Computed values

* bare Cu(111), reaction RuO4 → RuO4* (between the inhibitors) at a full inhibitor layer of thiophene (bound by thiophene → C4H3S* + ½ H2; 4.7 per nm²), 1.48 nm² cell, gas at 10 Pa: transition-state theory on rev-vdW-DF2//r2SCAN+rVV10 (remark: not checked against measurements; from a constrained structure, not a true saddle; the adsorbed precursor is ionized, so this holds only at about one per cell; the inhibitors move aside, over an unknown barrier; the top may be a constrained point on the way into the layer; with estimated vibrations) Arrhenius activation energy referenced to the adsorbed state at 250 °C 0.55 eV, log10(k/s⁻¹) from the adsorbed state at 250 °C 6.5
* amorphous HfO₂ surface with an OH density of 6.7 nm⁻², reaction O-H* + HfCl4 → O-HfCl3* + HCl at a full inhibitor layer of butyltrihydroxysilane (bound by Si(nBu)(OH)3 + OH* → SiC4H11O3* + H2O; 4.2 per nm²), less one molecule per cell,, at a gas pressure of 10 Pa, in a 1.19 nm² simulation cell: transition-state theory on rev-vdW-DF2//r2SCAN+rVV10 (remark: not checked against measurements; from a constrained structure, not a true saddle; one patch of a glass that a learned potential made; the reference layer relaxed to a lower form; with estimated vibrations) Arrhenius activation energy referenced to the adsorbed state at 250 °C 1.30 eV, log10(k/s⁻¹) from the adsorbed state at 250 °C -0.3, log10 of the reactive sticking coefficient at 250 °C -4.4
* Ru(0001) (clean surface), reaction HfCp(NMe2)3 → C11H22HfN3* + H* (by C-H scission; HfCp(NMe2)3 = (cyclopentadienyl)tris(dimethylamido)hafnium) at a full inhibitor layer of benzenethiol (bound by PhSH → C6H5S* + ½ H2; 1.9 per nm²), less one molecule per cell,, at a gas pressure of 10 Pa, in a 1.57 nm² simulation cell: transition-state theory on r2SCAN+rVV10 (remark: not checked against measurements; an unconfirmed saddle; the inhibitors move aside, over an unknown barrier; with estimated vibrations) Arrhenius activation energy referenced to the adsorbed state at 250 °C 0.42 eV, log10(ν / s⁻¹) of the reaction out of the adsorbed state at 250 °C 13.1, log10(k/s⁻¹) from the adsorbed state at 250 °C 9.0, log10 of the reverse rate constant in s⁻¹ at 250 °C 6.5, log10 of the reactive sticking coefficient at 250 °C 0.0
* amorphous Si₃N₄ surface with 4.3 NH₂ nm⁻² and 4.3 NH nm⁻², reaction [C8H17O3P]H* + Ru(EtCp)2 → [C8H17O3P]Ru(EtCp)* + EtCpH (Ru(EtCp)2 = bis(ethylcyclopentadienyl)ruthenium) at a full inhibitor layer of octylphosphonic acid (bound by OctPO3H2 + NH2* → PC8H18O3* + NH3; 4.3 per nm²), less one molecule per cell,, at a gas pressure of 10 Pa, in a 1.16 nm² simulation cell: transition-state theory on optB88-vdW//r2SCAN+rVV10 (remark: not checked against measurements; from a constrained structure, not a true saddle; its edge-sharing tetrahedra may be unusually reactive; one patch of a glass that a learned potential made; the reference layer relaxed to a lower form; the slab has a lower form; with estimated vibrations) Arrhenius activation energy referenced to the adsorbed state at 250 °C 1.67 eV, log10(k/s⁻¹) from the adsorbed state at 250 °C -3.1, log10 of the reverse rate constant in s⁻¹ at 250 °C 10.4, log10(forward TOF / s⁻¹) at 250 °C, without the back reaction -10.1
* pristine TiN(100), reaction Ru(cymene)(chd) → Ru(cymene)* + chd* (Ru(cymene)(chd) = (1,3-cyclohexadiene)(p-cymene)ruthenium) at a full inhibitor layer of bis(dimethylamino)dimethylsilane (bound by SiMe2(NMe2)2 → SiC4H12N* + C2H6N*; 1.1 per nm²), at a gas pressure of 10 Pa, in a 1.78 nm² simulation cell: transition-state theory on optB88-vdW//r2SCAN+rVV10 (remark: not checked against measurements; an unconfirmed saddle; other bonds change too; with estimated vibrations) Arrhenius activation energy referenced to the adsorbed state at 250 °C 2.17 eV, log10(k/s⁻¹) from the adsorbed state at 250 °C -8.3, log10(forward TOF / s⁻¹) at 250 °C, without the back reaction -14.4
* amorphous MoO3 with 4.1 OH per nm² (a model of molybdenum's native oxide), reaction O-H* + MoCl5 → O-MoCl4* + HCl at a full inhibitor layer of bis(dimethylamino)dimethylsilane (bound by SiMe2(NMe2)2 + H* → SiC4H12N* + C2H7N; 2.0 per nm²), 1.46 nm² cell, gas at 10 Pa: transition-state theory on r2SCAN+rVV10 (remark: not checked against measurements; a structure isn't fully relaxed; from a constrained structure, not a true saddle; its electronic state is in doubt; one patch of a glass that a learned potential made; with estimated vibrations) Arrhenius activation energy referenced to the adsorbed state at 400 °C 0.64 eV, log10(ν / s⁻¹) of the reaction out of the adsorbed state at 400 °C 14.1, log10(k/s⁻¹) from the adsorbed state at 400 °C 9.3
* Si(100)-(2×1), with one H on each dimer atom, carrying the product of Si-H* + Ru(dmpd)2 → Si-Ru(dmpd)* + Hdmpd (with further changes of bonds), reaction RuH(dmpd)* + H2 → RuH2* + Hdmpd, 1.18 nm² cell, gas at 10 Pa: transition-state theory on r2SCAN+rVV10 (remark: not checked against measurements; a higher saddle may lie on the way; includes a rearrangement of the surface; other bonds change too; the precursor's own reaction is doubtful) Arrhenius activation energy referenced to the adsorbed state at 250 °C 1.06 eV, log10(ν / s⁻¹) of the reaction out of the adsorbed state at 250 °C 14.8, log10(k/s⁻¹) from the adsorbed state at 250 °C 4.6, log10(forward TOF / s⁻¹) at 250 °C, without the back reaction -5.4
* distorted cubic TaN(100), bare, reaction MoCl5 → MoCl4* + Cl* at a full inhibitor layer of pyridine (bound by pyridine → C5H4N* + ½ H2; 5.2 per nm²), less one molecule per cell,, at a gas pressure of 10 Pa, in a 1.54 nm² simulation cell: transition-state theory on optB88-vdW//r2SCAN+rVV10 (remark: not checked against measurements; each molecule is taken to wait as the bound ion; from a constrained structure, not a true saddle; the adsorbed precursor is ionized, so this holds only at about one per cell; the ideal slab's distortion is peculiar to this cell; the top may be a constrained point on the way into the layer; with estimated vibrations) Arrhenius activation energy referenced to the adsorbed state at 400 °C 0.23 eV, log10(k/s⁻¹) from the adsorbed state at 400 °C 10.4
* amorphous Al₂O₃ surface with an OH density of 7.2 nm⁻², reaction MoCl5 → MoCl4* + Cl* at a full inhibitor layer of (dimethylamino)dimethyl(3,3,3-trifluoropropyl)silane (bound by SiMe2(C2H4CF3)(NMe2) + H* → SiC5H10F3* + C2H7N; 1.8 per nm²), at a gas pressure of 10 Pa, in a 1.11 nm² simulation cell: transition-state theory on r2SCAN+rVV10 (remark: not checked against measurements; an unconfirmed saddle; one patch of a glass that a learned potential made; other bonds change too; the slab has a lower form; with estimated vibrations) Arrhenius activation energy referenced to the adsorbed state at 400 °C 0.89 eV, log10(k/s⁻¹) from the adsorbed state at 400 °C 6.5, log10(forward TOF / s⁻¹) at 400 °C, without the back reaction -2.7
* amorphous InGaZnO₄ surface with an OH density of 6.9 nm⁻², reaction O-H* + HfCp(NMe2)3 → O-Hf(NMe2)3* + CpH (HfCp(NMe2)3 = (cyclopentadienyl)tris(dimethylamido)hafnium), at a gas pressure of 10 Pa, in a 1.16 nm² simulation cell: transition-state theory on HSE06-D3(BJ)//r2SCAN+rVV10 (remark: r2SCAN+rVV10 missed its lab check on sticking probabilities; a higher saddle may lie on the way; crowded by its periodic images; one patch of a glass that a learned potential made; the slab has a lower form) Arrhenius activation energy referenced to the adsorbed state at 250 °C 0.96 eV, log10(k/s⁻¹) from the adsorbed state at 250 °C 5.6, log10 of the reverse rate constant in s⁻¹ at 250 °C 6.7, log10 of the reactive sticking coefficient at 250 °C 0.0
* SiOCH model surface of methylated a-SiO₂ (2.8 Si-CH₃/nm², 1.4 OH/nm²), reaction Ru(tmm)(CO)3 → Ru(tmm)(CO)2* + CO (Ru(tmm)(CO)3 = tricarbonyl(trimethylenemethane)ruthenium) at a full inhibitor layer of (tert-butyl)(dimethylamino)dimethylsilane (bound by SiMe2(tBu)(NMe2) + H* → SiC6H15* + C2H7N; 0.7 per nm²), at a gas pressure of 10 Pa, in a 1.45 nm² simulation cell: transition-state theory on HSE06-D3(BJ)//r2SCAN+rVV10 (remark: not checked against measurements; a spectator ligand has slipped on or left its metal; from a constrained structure, not a true saddle; one patch of a glass that a learned potential made; the constraint may raise the top; the slab may have a lower form; the true top may be higher; with estimated vibrations) Arrhenius activation energy referenced to the adsorbed state at 250 °C 2.39 eV, log10(k/s⁻¹) from the adsorbed state at 250 °C -9.9, log10 of the reactive sticking coefficient at 250 °C -22.4
* W(110) (clean surface), reaction MoO2Br2 → MoO2Br* + Br* at a full inhibitor layer of butanethiol (bound by BuSH → C4H9S* + ½ H2; 6.1 per nm²), at a gas pressure of 10 Pa, in a 1.48 nm² simulation cell: transition-state theory on rev-vdW-DF2//r2SCAN+rVV10 (remark: not checked against measurements; from a constrained structure, not a true saddle; the adsorbed precursor is ionized, so this holds only at about one per cell; the inhibitors move aside, over an unknown barrier; the top may be a constrained point on the way into the layer; with estimated vibrations) Arrhenius activation energy referenced to the adsorbed state at 400 °C 3.12 eV, log10(k/s⁻¹) from the adsorbed state at 400 °C -11.2